DFT results

With r²SCAN, we obtain for a Mg atom occupying a Li lattice site (site 1 of 2) in Li2ZnGeSe4 (Pc) (site fraction 1/8) a substitutional energy of 0.8 eV. Calculations on a Cd atom occupying a Tl lattice site in Tl2ReCl6 (Fm-3m) (site fraction 1/8) with LDA (remark: not the ground state; doubtful: it includes the strain energy of another functional's geometry) yield a substitutional energy of 1.6 eV. With SevenNet-l3i5 (machine-learned potential), we obtain for a Cl atom occupying a F lattice site in elpasolite Rb2NaTiF6 (site fraction 1/24) a substitutional energy of 2.4 eV. With HSE, we obtain for an In atom occupying a Sb lattice site in Hf3Ti7Ga3Sb3 (P-62m) (site fraction 1/6) a substitutional energy of 1.5 eV. Calculations on a P atom occupying a Se lattice site (site 2 of 6) in In3AlSe6 (Cm) (site fraction 1/18) with MS-PBEl (remark: doubtful: it includes the strain energy of another functional's geometry) yield a substitutional energy of 2.1 eV. With HSE, we obtain for a Co atom occupying a Rh lattice site (site 1 of 3) in Sc2Ir3Rh3B4 (P2/m) (site fraction 1/6) (remark: doubtful: it includes the strain energy of another functional's geometry) a substitutional energy of 1.1 eV. With vdW-DF, we obtain for a Sr atom occupying a Ba lattice site in BaPt2Ga2 (I4/mmm) (site fraction 1/5) (remark: doubtful: it includes the strain energy of another functional's geometry) a substitutional energy of 0.0 eV. With LDA, we obtain for Si substituting for Ge (site 2 of 3) in Y2AgNi3Ge4 (C222) (1 in 12) (remark: doubtful: it includes the strain energy of another functional's geometry) a substitutional energy of -0.4 eV. With r²SCAN, we obtain for a Mn atom occupying a Si lattice site in tetragonal diplatinum silicide (site fraction 1/8) (remark: doubtful: the cell's symmetry or starting geometry may have kept it from a lower structure) a substitutional energy of 1.0 eV. With TM, we obtain for a Fe atom occupying a Rh lattice site in V7Rh (Im-3m) (site fraction 1/4) (remark: doubtful: it includes the strain energy of another functional's geometry) a substitutional energy of 0.7 eV. Calculations on Hf substituting for Sb in Cu3SbSe4 (I-42m) (1 in 4) with GGA-PBEsol yield a substitutional energy of -2.4 eV. Calculations on Zn substituting for Ga (next to 3 As and 1 Sb) in In2GaAs2Sb (P1) (1 in 6) with PET-MAD-S 1.6 (machine-learned potential) yield a substitutional energy of 0.3 eV. Calculations on Ti substituting for Si (site 3 of 3) in open-framework Si (Si24) (Cmcm) (1 in 36) with r²SCAN yield a substitutional energy of 2.1 eV. Calculations on a Sb atom occupying a P lattice site (site 2 of 4) in InGa3P3As (Cm) (site fraction 1/12) with MACE-MPA-0 (machine-learned potential) yield a substitutional energy of 0.7 eV. Calculations on a Mg atom occupying a Sn lattice site (site 1 of 2) in tin(IV) sulfide (SnS2) (R-3m) (site fraction 1/12) with PET-OMAD-S (machine-learned potential) (remark: doubtful: it includes the strain energy of another functional's geometry) yield a substitutional energy of 0.8 eV. With GGA-PBEsol, we obtain for Cd substituting for Mg (site 3 of 3) in Mg2Pt3Al (Cmmm) (1 in 12) a substitutional energy of 0.8 eV. Calculations on a Cd atom occupying a Si lattice site in B20 cobalt monosilicide (P2_13) (site fraction 1/16) with PET-OMat-S (machine-learned potential) yield a substitutional energy of 2.9 eV. With r²SCAN, we obtain for Ni substituting for Ru in TaRuCu2 (I4/mmm) (1 in 9) a substitutional energy of 0.4 eV. Calculations on a Sn atom occupying an In lattice site in Ag2InSe2S (Cc) (site fraction 1/6) with r2SCAN+D3(BJ) (remark: doubtful: it includes the strain energy of another functional's geometry) yield a substitutional energy of 0.1 eV. Calculations on a Ta atom occupying an Y lattice site in Y2Pd6P3 (P31m) (site fraction 1/6) with r2SCAN+SOC (remark: doubtful: it includes the strain energy of another functional's geometry) yield a substitutional energy of 3.7 eV. Calculations on Pb substituting for In in AgIn2SbTe2 (Cm) (1 in 12) with r²SCAN yield a substitutional energy of 0.8 eV. With r2SCAN+D3(BJ), we obtain for a Te atom occupying a Se lattice site (site 3 of 4) in NbSn4S6Se4 (P3m1) (site fraction 1/12) (remark: doubtful: the cells may differ in a second way, such as a distortion that only some of them made, so their differences needn't come from the stated change) a substitutional energy of 0.8 eV. With HSE06+D3(BJ), we obtain for a Cl atom occupying a Se lattice site (site 3 of 7) in TiMo3Se7Te (P1) (site fraction 1/14) a substitutional energy of 0.1 eV. With PET-OMat-S (machine-learned potential), we obtain for a Lu atom occupying an Y lattice site (site 2 of 2) in Gd3YO6 (R-3) (site fraction 1/4) a substitutional energy of -0.3 eV. With HSE, we obtain for a Se atom occupying a N lattice site (next to 1 Al, 4 Sc and 1 Y) in YSc2AlN4 (Cmmm) (site fraction 1/16) (remark: doubtful: it includes the strain energy of another functional's geometry) a substitutional energy of 3.0 eV. With GGA-PBEsol, we obtain for a Ga atom occupying a Pt lattice site (6-fold site) in LaPt4Ni (P-31m) (site fraction 1/24) a substitutional energy of -0.5 eV. Calculations on a P atom occupying a C lattice site in SrHfB2C2 (P-3m1) (site fraction 1/8) with r²SCAN yield a substitutional energy of 0.8 eV. With r²SCAN, we obtain for Se substituting for O (site 1 of 3) in γ-Ti3O5 (C2/c) (1 in 20) a substitutional energy of 5.8 eV. With r²SCAN, we obtain for a Pb atom occupying a Co lattice site in C15 NbCo2 (site fraction 1/16) a substitutional energy of 1.9 eV. Calculations on a Pd atom occupying a Cu lattice site in BaCu2Al3 (P6/mmm) (site fraction 1/12) with SevenNet-0 (machine-learned potential) yield a substitutional energy of -1.3 eV. Calculations on O substituting for N (site 5 of 7) in Hf3Zr3NbN7 (Cm) (1 in 21) with LDA (remark: doubtful: it includes the strain energy of another functional's geometry) yield a substitutional energy of -0.8 eV. With r²SCAN, we obtain for an Au atom occupying a Zn lattice site in ZnGa2SSe3 (P1) (site fraction 1/5) a substitutional energy of 2.6 eV.